| crystal | space group | functional | calculated band gap Eg [eV] |
|---|---|---|---|
| Nb5Bi | Cmmm | r2SCAN | 0.00 |